First-principles data

[PET-OMat-S (machine-learned potential)] WTiV2O8 in C2/m, +1.5% uniaxial strain along [100]: mean atomic volume = 11 Å³/atom